DFT results

We ran PBE on ordered W0.5Mo0.5 (space group Ama2, no. 40) and found that its atomic volume is 16.3 Å3/atom.